Simulation summary

Formula & Symmetry & Method & Remark & Result & expt. \\
\hline
MnSb$_2$S$_4$ & Ibam, orthorhombic & r2SCAN+rVV10 & - & largest site-resolved magnetic moment 4.15 μ_B; saturation magnetization 0.00 T; E(lowest non-FM order) − E(FM) -80 meV per magnetic atom & - \\
Bi$_4$Te$_2$O$_9$Br$_2$ & P4mm, tetragonal & r2SCAN+rVV10 & - & magnetic moment per atom 0.0 Bohr magnetons per atom & - \\
GaSe$_2$S$_4$Cl$_3$ & P$\bar{1}$, triclinic & r2SCAN+D4 & - & theoretical bandgap energy 2.1 eV & - \\
β-NaN$_3$ & - & GGA-PBE & - & crystal density 1.76 g/cm^3; energy relative to the most stable decomposition products -74 meV per atom; cohesive energy E$_c$ 4.31 eV/atom & density 1.846 g/cm³ (hexagonal, 293 K) \\
PbScO$_2$F & Imma, orthorhombic & HSE06 & - & theoretical bandgap energy 3.8 eV & - \\
Cs$_6$HgBiF$_2$ & Fm$\bar{3}$m, cubic & PBEsol, Reuss's bound at 300 K & - & bulk modulus in the Reuss approximation at 300 K calculated with the PBEsol functional 11 GPa & - \\
MnBO$_3$ & C2/c, monoclinic & HSE06 & - & theoretical bandgap energy 2.7 eV & - \\
KCrTe$_2$ & R$\bar{3}$m, rhombohedral & r²SCAN & the magnetic order is undecided & largest site-resolved magnetic moment 3.26 μ_B; saturation magnetization 0.29 T; E(lowest non-FM order) − E(FM) 0.2 meV per magnetic atom & - \\
KBe$_4$P$_3$ & P4/mmm, tetragonal & r2SCAN+rVV10 & - & theoretical E$_g$ (direct) 1.28 eV & - \\
C15 ZrMn$_2$ & - & GGA-PBE & - & volume per atom 14 A^3/atom & - \\
HfTaO$_3$(BO$_3$) & P2$_1$, monoclinic & GGA-PBE & - & magnetic moment per atom 0.0 Bohr magnetons per atom & - \\
matteuccite (NaHSO$_4$·H$_2$O) & - & DD-r2SCANH & - & DD-r²SCANH E$_g$(min. direct) − E$_g$(fundamental) 0.00 eV & - \\